{"compound": "LuCmTe₃", "space_group": "Cmcm", "method": "r2SCAN+rVV10", "field gradient Vzz (Lu) [×10²¹ V/m²]": -7.01, "field gradient's asymmetry (Lu)": 0.05, "quadrupole coupling size (Lu) [MHz]": 592, "highest NQR line (Lu) [MHz]": 127}
{"compound": "GeTeSe", "space_group": "Immm", "method": "r2SCAN+rVV10", "resistivity times mean free path along worst axis [×10⁻¹⁶ Ω m²]": 102}
{"compound": "BaAlPbH", "space_group": "P3m1", "method": "r2SCAN+rVV10", "hole mass (in the ab plane) [m_e]": 0.14, "hole mass (along c) [m_e]": 0.87}
{"compound": "intermetallic Ca₂Ir₂In₃Al", "space_group": "Cm", "method": "DFT (r2SCAN)", "electrons per atom (filled shells, Al 3p)": 2.2, "band centre from the Fermi level (filled shells, Al 3p) [eV]": -3.05}
{"compound": "niobium vanadium silicide Nb₄VSi₃", "space_group": "I4/mcm", "method": "DFT (r2SCAN)", "states at the Fermi level per eV per atom of its element (Nb 4d)": 0.52, "states at the Fermi level per eV per atom of its element (V 3d)": 0.68, "states at the Fermi level per eV per atom of its element (Si 3p)": 0.092}
{"compound": "chromium manganese boride CrMnB₄", "space_group": "Immm", "method": "DFT (r2SCAN)", "mean Bader basin volume (Cr) [Å³]": 8.3, "mean Bader basin volume (Mn) [Å³]": 8.4, "mean Bader basin volume (B) [Å³]": 7.7}
{"compound": "intermetallic LaAuBi", "space_group": "C2/m", "method": "r2SCAN+rVV10", "absorption of a small sphere in water (400 to 700 nm) [μm²/μm³]": 12, "absorption of a small sphere in water (700 to 1350 nm) [μm²/μm³]": 3.7}
{"compound": "C₁₂H₁₅F₃N₄O₂Sn", "space_group": "P1̄", "method": "r2SCAN+rVV10", "computed least direct gap [eV]": 4.32, "computed band gap with spin-orbit coupling [eV]": 4.32}